Q: What does SevenNet-l3i5+D3(BJ) (machine-learned potential) give for monoclinic NbOClBr2 (space group C2)?
A: The V/N is 25 Å3/atom.

Q: What does GGA-PBEsol give for tetragonal Pt2AgCu (space group P4mm)?
A: The bulk resistivity at room temperature is 9 μΩ-cm.

Task: estimate the r2SCAN+D3(BJ) result for NaCl-type MgSe (+1.2% axial strain in the [001] direction) (remark: without LO-TO splitting).
Answer: highest-frequency Γ mode without LO–TO splitting 201 cm-1

Task: estimate the r²SCAN result for HfTi2Os3Al6 (space group Imm2).
Answer: calculated density 9.401 g/cm³, mean nearest-neighbour distance 2.639 angstrom, lattice constant a 4.360 angstrom, cell length b 13.08 angstrom, cell length c 6.239 angstrom and mean Os-site bond distance (CN = 14) 2.859 angstrom

Q: What does HSE12s give for orthorhombic Ca2Co2AgAuGe4 (space group C222) (remark: not the ground state)?
A: The calculated bandgap energy is 0.0 eV.

Task: estimate the GFN1-xTB (tight binding) result for AlB6N4P3 (space group R3m).
Answer: calculated bandgap energy 0.3 eV

Task: estimate the PET-MAD-S 1.6 (machine-learned potential) result for rhombohedral Al5P3As2 (space group R3m).
Answer: V/N 21 Å3/atom

Q: What does HSE06 give for tetragonal Pb4CdSe5 (space group I4/m)?
A: The calculated density is 7.868 g/cm³, the mean nearest-neighbour distance is 2.922 angstrom, the lattice constant a is 9.592 angstrom, the cell length c is 6.129 angstrom and the mean Se-site bond distance (CN = 6) is 3.046 angstrom.

Q: What does SCAN give for trigonal ZrSn3S7Se (space group P3m1) ([11-20]–[1-100] shear strain: +3.38%)?
A: The calculated bandgap energy is 0.8 eV.

Q: What does GGA-PBEsol give for rhombohedral SrRhF6 (space group R-3) (remark: without LO-TO splitting)?
A: The highest-frequency Γ mode without LO–TO splitting is 603 cm-1.

Q: What does MACE-MPA-0 (machine-learned potential) give for orthorhombic VSn3O8 (space group Immm)?
A: The elastic Debye temperature θD is 515.4 K.

Q: What does GGA-PBEsol give for WCo3Cu2 (space group P4/mmm)?
A: The density of states within about 0.4 eV of the Fermi energy is 1.215 states/eV per atom, the spin polarization near the Fermi level is -32.86 %, the highest Gamma-point phonon wavenumber of the calculated cell is 277.1 cm-1 and the largest local spin magnetic moment μ_spin is 1.663 μB.

Q: What does r²SCAN give for rhombohedral BaPbSe2 (space group R-3m)?
A: The lattice constant a is 4.545 angstrom, the cell length c is 22.16 angstrom, the calculated density is 6.316 g/cm³ and the mean nearest-neighbour distance is 3.181 angstrom.

Q: What does TPSS give for Ba2Zn (space group I4/mmm)?
A: The density of states within about 0.2 eV of the Fermi energy is 1.052 states/eV per atom and the avg. Fermi velocity vF is 3.995 10⁵ m/s.

Task: estimate the rev-vdW-DF2 result for rhombohedral ZnSiN2 (space group R3m).
Answer: lowest optical-branch frequency at the BZ center (negative for an imaginary mode) 164.6 cm-1

Q: What does GGA-PBEsol give for tetragonal K3RbSr4Bi4 (space group I4mm) (remark: doubtful)?
A: The orientationally averaged effective hole mass (harmonic average) is 1.080 m₀.